Computed values

Compound	Symmetry	Method	Result
CdCl2-type NiI2	-	r2SCAN+U+rVV10	number of electrons in occupied 3d states per Ni atom 8.4; band center ε_3d − E_VBM of occupied Ni states -3.77 eV; number of electrons in occupied 5p states per I atom 5.4; band center ε_5p − E_VBM of occupied I states -2.17 eV
trigonal AgHg2PaI6	#164	r2SCAN+rVV10	number of electrons in occupied 4d states per Ag atom 9.9; band center ε_4d − E_VBM of occupied Ag states -3.15 eV; number of electrons in occupied 5d states per Hg atom 10; band center ε_5d − E_VBM of occupied Hg states -4.14 eV; number of electrons in occupied 6d states per Pa atom 2.9; number of electrons in occupied 5f states per Pa atom 1.8
NiAs-type CrTe	-	r2SCAN	number of electrons in occupied 3d states per Cr atom 4.9; centroid of the occupied Cr 3d PDOS (EF = 0) -2.23 eV; number of electrons in occupied 5s states per Te atom 1.8; centroid of the occupied Te 5s PDOS (EF = 0) -12.10 eV; number of electrons in occupied 5p states per Te atom 4.6; centroid of the occupied Te 5p PDOS (EF = 0) -3.83 eV
Cu3CoS4	P-43m	r2SCAN	number of electrons in occupied 3d states per Cu atom 9.5; centroid of the occupied Cu 3d PDOS (EF = 0) -2.82 eV; number of electrons in occupied 3d states per Co atom 7.5; centroid of the occupied Co 3d PDOS (EF = 0) -3.47 eV; number of electrons in occupied 3p states per S atom 4.7; centroid of the occupied S 3p PDOS (EF = 0) -3.65 eV
monoclinic EuV2O6	#12	r2SCAN	number of electrons in occupied 5d states per Eu atom 0.9; centroid of the occupied Eu 5d PDOS (EF = 0) -5.20 eV; number of electrons in occupied 4f states per Eu atom 6.5; centroid of the occupied Eu 4f PDOS (EF = 0) -0.62 eV; number of electrons in occupied 3d states per V atom 2.9; centroid of the occupied V 3d PDOS (EF = 0) -5.55 eV
rhombohedral LaIrZn2	#160	r2SCAN	number of electrons in occupied 3d states per Zn atom 9.9; centroid of the occupied Zn 3d PDOS (EF = 0) -7.44 eV
tetragonal Zr2AuGe2	#127	r2SCAN	number of electrons in occupied 4d states per Zr atom 3.2; centroid of the occupied Zr 4d PDOS (EF = 0) -2.65 eV; number of electrons in occupied 5d states per Au atom 9.6; centroid of the occupied Au 5d PDOS (EF = 0) -5.49 eV; number of electrons in occupied 4s states per Ge atom 1.3; centroid of the occupied Ge 4s PDOS (EF = 0) -9.88 eV
trigonal BiGaWO6	#163	r2SCAN	number of electrons in occupied 6s states per Bi atom 1.8; band center ε_6s − E_VBM of occupied Bi states -8.64 eV; number of electrons in occupied 6p states per Bi atom 1.1; band center ε_6p − E_VBM of occupied Bi states -4.55 eV; number of electrons in occupied 4s states per Ga atom 0.5; band center ε_4s − E_VBM of occupied Ga states -6.49 eV